Formula; Symmetry; Case; Functional; Result
Sc3Si; P42/n; (130) surface; r²SCAN; surface energy 1.4 J/m2
Li2TeO3 (0 0 1); #15; -; r²SCAN+D4; VBM depth below vacuum 5.7 eV
NaGaO2; #166; -; r²SCAN; net spin moment 0.0 μB/atom
Zn4Fe4ScRh3O16; #12; -; HSE06; "largest site-resolved magnetic moment 4.06 μB; μ_0M_s 0.00 T; magnetic energy difference ΔE = E_other − EFM (lowest-energy other order) -5 meV per magnetic atom"